Computed values

Compound	Space group	Case	Theory	Remark	Result
WMo$_2$Se$_4$Te$_2$	Cm, No. 8	2D sheet, 1-layer slab	DFT (r2SCAN)	-	electron effective mass m* 0.52 mₑ
UFe4Sn2	P42/mnm	-	DFT (LDA)	doubtful	magnetic moment 0.78 μB/atom
VSiSb	P4/nmm, No. 129	neutral interstitial nitrogen atom, supercell of 24 atoms	DFT (r2SCAN)	-	displacement d$_{max}$ of the most displaced host atom 0.127 Å
CsCdAs	-	(100) film, about 9 Å thick (on the ordered crystal's own axes)	SCAN+rVV10	-	electron affinity (EA) 2.29 eV
PdNiGe	P4/nmm, No. 129	germanium-site silver, 1 out of 8	hybrid DFT (HSE06)	doubtful: it includes the strain energy of another functional's geometry	energy of substitution 2.38 eV
WCo$_2$Ni	I4/mmm, No. 139	-	TM	-	DOS near E$_F$ (about ±0.2 eV) 1.118 states/eV per atom; average Fermi velocity 2.270 10⁵ m/s
Co2PtPd	P4/mmm	(110) surface, 3.7 Å film	hybrid DFT (HSE06)	doubtful: the cells may be in different spin or electronic states, so their differences needn't come from the stated change	magnetic moment 1.36 μB/atom
Ta$_2$Mo$_3$S$_5$Se$_5$	P1, No. 1	molybdenum-site antimony (next to 4 S and 2 Se), 1 out of 6	r2SCAN+rVV10	-	DOS near E$_F$ (about ±0.4 eV) 0.354 states/eV per atom
RuTiZr2N4	P2_1/m	neutral Zr vacancy (site 2 of 2), relative to the pure elements, supercell of 32 atoms	r2SCAN+rVV10	doubtful: it includes the strain energy of another functional's geometry	defect formation energy 3.74 eV
KRbAsOF5	Imm2	-	PBEsol+D3	doubtful: it includes the strain energy of another functional's geometry	mixing energy relative to Rb$_2$AsOF$_5$ and K$_2$AsOF$_5$ in the I4mm structure 3.720 meV per atom
(101)-oriented Pd$_5$Cu$_4$ surface	I4/mmm, No. 139	13.4 Å thick	DFT-PBEsol	-	γ$_{surf}$ 1.89 J m-2
Mo$_2$P$_3$	P$\bar{6}$m2, No. 187	neutral molybdenum vacancy defect, supercell of 35 atoms	DFT (r2SCAN)	-	DOS near E$_F$ (about ±0.4 eV) 0.281 states/eV per atom